Calculated properties

At the G0W0@ωB97X-D3(BJ)//ωB97X-D3(BJ) level, gaseous GaMe2(SiH3) (name: dimethyl(silyl)gallium) (remark: not checked against measurements) shows a binding energy of occupied level 8 counted down from the HOMO, degenerate levels counted once of 25.7 eV.